Simulation summary

* hexagonal SrAu₄Zn₆ intermetallic (P6̄m2, No. 187): DFT-r2SCAN electrons per atom (filled shells, Au 5d) 9.8, band centre from the Fermi level (filled shells, Au 5d) -5.02 eV, electrons per atom (filled shells, Zn 3d) 10, band centre from the Fermi level (filled shells, Zn 3d) -7.57 eV
* monoclinic FeC₆O₂N₆H₈ (C2/m, No. 12): r²SCAN+rVV10 electrons per atom (filled shells, Fe 3d) 6.1, band centre from the valence band top (filled shells, Fe 3d) -3.11 eV, electrons per atom (filled shells, C 2p) 2.2, band centre from the valence band top (filled shells, C 2p) -6.61 eV, electrons per atom (filled shells, O 2p) 4.5, band centre from the valence band top (filled shells, O 2p) -6.29 eV
* orthorhombic LaGa₄Al intermetallic (Cmcm, No. 63): DFT-r2SCAN electrons per atom (filled shells, Ga 4p) 1.9, band centre from the Fermi level (filled shells, Ga 4p) -3.42 eV, electrons per atom (filled shells, Al 3p) 2.0, band centre from the Fermi level (filled shells, Al 3p) -4.36 eV
* orthorhombic Ba₃In₂Ge₃ (barium indium germanide) (Cmcm, No. 63): DFT-r2SCAN electrons per atom (filled shells, Ba 5p) 5.9, band centre from the Fermi level (filled shells, Ba 5p) -14.17 eV, electrons per atom (filled shells, In 5s) 1.2, band centre from the Fermi level (filled shells, In 5s) -5.91 eV, electrons per atom (filled shells, In 5p) 2.2, band centre from the Fermi level (filled shells, In 5p) -3.57 eV
* triclinic PdTeCl₂ (P1̄, No. 2): r²SCAN+rVV10 electrons per atom (filled shells, Cl 3p) 5.4, band centre from the valence band top (filled shells, Cl 3p) -2.77 eV
* trigonal Pt₂ZnIn₂ intermetallic (P3̄m1, No. 164): DFT-r2SCAN electrons per atom (filled shells, In 5p) 2.2, band centre from the Fermi level (filled shells, In 5p) -3.75 eV
* orthorhombic Pd₄BiSe (palladium bismuth selenide) (Imma, No. 74): DFT-r2SCAN electrons per atom (filled shells, Se 4p) 4.3, band centre from the Fermi level (filled shells, Se 4p) -4.87 eV
* orthorhombic NbMoCo intermetallic (Fddd, No. 70): DFT-r2SCAN electrons per atom (filled shells, Nb 4d) 4.3, band centre from the Fermi level (filled shells, Nb 4d) -2.39 eV, electrons per atom (filled shells, Mo 4d) 5.2, band centre from the Fermi level (filled shells, Mo 4d) -2.41 eV, electrons per atom (filled shells, Co 3d) 7.8, band centre from the Fermi level (filled shells, Co 3d) -2.31 eV
* orthorhombic Ni₇Zn₂Ga₃ intermetallic (Fmmm, No. 69): DFT-r2SCAN electrons per atom (filled shells, Ga 4p) 2.8, band centre from the Fermi level (filled shells, Ga 4p) -4.37 eV
* tetragonal SrCo₄In₂Ge₄ (strontium cobalt indium germanide) (I4̄2m, No. 121): DFT-r2SCAN electrons per atom (filled shells, Co 3d) 8.0, band centre from the valence band top (filled shells, Co 3d) -1.59 eV, electrons per atom (filled shells, In 5s) 1.2, band centre from the valence band top (filled shells, In 5s) -5.55 eV, electrons per atom (filled shells, In 5p) 2.0, band centre from the valence band top (filled shells, In 5p) -3.87 eV
* Mo₂AlC MAX phase: DFT-r2SCAN electrons per atom (filled shells, Mo 4d) 5.2, band centre from the Fermi level (filled shells, Mo 4d) -3.53 eV, electrons per atom (filled shells, Al 3p) 2.1, band centre from the Fermi level (filled shells, Al 3p) -3.79 eV, electrons per atom (filled shells, C 2p) 3.1, band centre from the Fermi level (filled shells, C 2p) -5.78 eV
* tetragonal Eu₂AgTe₄ (europium silver telluride) (P4̄m2, No. 115): r²SCAN+rVV10 electrons per atom (filled shells, Ag 4d) 9.8, band centre from the Fermi level (filled shells, Ag 4d) -4.67 eV, electrons per atom (filled shells, Eu 5d) 1.7, electrons per atom (filled shells, Eu 4f) 6.8, band centre from the Fermi level (filled shells, Eu 4f) -0.29 eV, electrons per atom (filled shells, Te 5s) 1.7
* tetragonal Hf₂CoRh intermetallic (P4/mmm, No. 123): DFT-r2SCAN electrons per atom (filled shells, Hf 5d) 3.0, band centre from the Fermi level (filled shells, Hf 5d) -2.90 eV, electrons per atom (filled shells, Co 3d) 7.7, band centre from the Fermi level (filled shells, Co 3d) -2.64 eV, electrons per atom (filled shells, Rh 4d) 8.3, band centre from the Fermi level (filled shells, Rh 4d) -3.42 eV
* FeRhAs4 (P2/m): DFT-r2SCAN electrons per atom (filled shells, Fe 3d) 7.0, band centre from the Fermi level (filled shells, Fe 3d) -1.95 eV, electrons per atom (filled shells, Rh 4d) 8.2, band centre from the Fermi level (filled shells, Rh 4d) -3.21 eV, electrons per atom (filled shells, As 4s) 1.7, band centre from the Fermi level (filled shells, As 4s) -11.26 eV
* monoclinic InAlSe₂ (indium aluminum selenide) (C2/c, No. 15): r²SCAN+rVV10 electrons per atom (filled shells, In 5s) 1.7, band centre from the valence band top (filled shells, In 5s) -3.43 eV, electrons per atom (filled shells, In 5p) 1.1, electrons per atom (filled shells, Al 3p) 1.7, electrons per atom (filled shells, Se 4p) 4.6, band centre from the valence band top (filled shells, Se 4p) -3.02 eV
* triclinic PdSn(BO₃)₂ (P1̄, No. 2): DFT-r2SCAN electrons per atom (filled shells, B 2p) 1.0, band centre from the valence band top (filled shells, B 2p) -6.07 eV, electrons per atom (filled shells, O 2p) 4.9, band centre from the valence band top (filled shells, O 2p) -4.61 eV